First-principles data

[HSE06 on r²SCAN geometries] amorphous InGaZnO4 (cooled at 3 K/ps), O atom (bonded to 3 In and 1 Zn; 3.80 Å from the defect) at an O vacancy holding one H (charge -1; as H on metal; the missing O was bonded to 2 In and 1 Ga; nearest metals Ga at 1.7 Å, In at 1.8 Å, In at 2.2 Å, Ga at 3.3 Å and Zn at 3.5 Å) (remark: such values missed their lab check; a learned potential made the glass; it may ionize in a larger cell; metals trap two of the electrons, and in HSE06 such forms are almost never as stable as charge +1): electric quadrupole coupling constant C_Q of the O-17 nucleus = -1.77 MHz
[ωB97M-V//r²SCAN+rVV10] aniline adsorbed on α-cristobalite SiO2(101) with 4.9 single silanols per nm², 0.61 intact molecules per nm² (remark: the same calculation in r2SCAN+rVV10 missed its lab check): adsorption energy (negative if bound) = -0.86 eV